DFT results

With HSE06, we obtain for an Ir-on-Ga substitution in gallium mononitride (charge +1, spin 1/2, about Cs symmetry, nucleus: Ga with 4 N at 1.93 to 1.99 Å, 3.13 Å from the atom with the most spin, mean of 2 alike) a nuclear quadrupole coupling constant (NQCC) of gallium-69 of 14.7 MHz, a quadrupole asymmetry parameter of 0.65, a Voronoi spin population of the atom of 0.000 electrons, a local s-channel spin population (PAW-sphere projection) of -0.001 electrons, an atomic p spin population ρ<sub>p</sub> (PAW sphere) of -0.001 electrons and a d-orbital spin population in the atom's PAW sphere of 0.001 electrons.